formula & case & functional & remark & result \\
\hline
hydroxylated α-Al2O3(0001) with a bridging OH density of 15.3 nm⁻² & band of the symmetric Mo-F stretch of F bonded to Mo (mixed with the bend of OH bonded to two Al; one mode per cell) at the reacting site after the step O-MoF5* + H2O → O-MoF4(OH)* + HF (earlier: MoF6 binds at O-H and loses F as HF), A_cell = 1.4 nm² & rev-vdW-DF2 & such values missed their lab check in r2SCAN+rVV10; the product may have lower forms; less sure, as it couples to atoms that were held & harmonic wavenumber 614 cm-1 \\
a-SiO2 terminated by OH at an areal density of 4.1 nm⁻² & band of the O-H stretch of hydrogen-bonded OH bonded to Si (one mode per cell) at the reacting site before the step O-H* + O-Hf(NEtMe)3* → (O)2Hf(NEtMe)2* + HNEtMe (earlier: Hf(NEtMe)4 binds at O-H and loses NEtMe as HNEtMe), A_cell = 1.5 nm² & r²SCAN+rVV10 & such values missed their lab check in r2SCAN+rVV10; one small patch, and a learned potential made the glass & harmonic wavenumber 3093 cm-1; harmonic wavenumber with D in place of H 2265 cm-1 \\
adsorbate-free Si(100) with tilted dimers in a p(2×2) arrangement & band of the antisymmetric Si-C stretch of CH3 bonded to Si (mixed with the rock of CH3 bonded to Si; one mode per cell) at the reacting site after the step SiMe3(NMe2) → SiMe3* + NMe2*, A_cell = 1.2 nm² & r²SCAN+rVV10 & the product may have lower forms & harmonic wavenumber 684 cm-1; harmonic wavenumber with D in place of H 541 cm-1 \\
β-Si3N4(0001) covered with NH2 (6.0 nm⁻²) and NH (6.0 nm⁻²) & band of the rock of CH3 bonded to C (mixed with the rock of CH2 bonded to C and N; the 3rd highest in wavenumber of 3 such; 2 modes per cell) at the reacting site after the step N-H* + Hf(NEtMe)4 → N-Hf(NEtMe)3* + HNEtMe, A_cell = 1.5 nm² & rev-vdW-DF2 & such values missed their lab check in r2SCAN+rVV10; the product may have lower forms & harmonic wavenumber (intensity-weighted mean) 771 cm-1 \\
hydroxylated monoclinic HfO2(-111), with 2.3 terminal OH and 2.3 bridging OH per nm² & band of the rock of CH3 bonded to Si (mixed with the antisymmetric Si-C stretch of CH3 bonded to Si; the 2nd highest in wavenumber of 3 such; 2 modes per cell) at the reacting site after the step O-H* + SiMe3(NMe2) → O-SiMe3* + HNMe2, 1.3 nm² cell & DFT (PBEsol) & such values missed their lab check in r2SCAN+rVV10; the product may have lower forms & harmonic wavenumber (intensity-weighted mean) 724 cm-1 \\
4H-silicon carbide & (H_i–O_i) defect complex, 4H polytype, charge -1, Cs symmetry, local vibrational mode: the 2nd highest of 4 & HSE06 at r²SCAN's lattice & the structure may be metastable in r2SCAN & harmonic wavenumber 1461 cm-1 \\
H/Ge(100)-(2×1) at 1 ML coverage (one H on each dimerized Ge) & band of the N-C stretch of CH3 bonded to N (mixed with the skeletal bend at Hf bonded to Ge and three N; N-C stretch of CH2 bonded to C and N; the higher in wavenumber of 2 such; one mode per cell) at the reacting site after the step Ge-H* + Hf(NEtMe)4 → Ge-Hf(NEtMe)3* + HNEtMe, A_cell = 1.3 nm² & r²SCAN+rVV10 & the product may have lower forms & harmonic wavenumber 1150 cm-1 \\
monoclinic zirconia & (Nb_Zr–Si_Zr) defect complex, charge -1, C1 symmetry, local vibrational mode: the highest of 2, mainly a stretch of O-Si & HSE06 at r²SCAN's lattice & its lab check passed, but had no case like this & harmonic wavenumber 946 cm-1 \\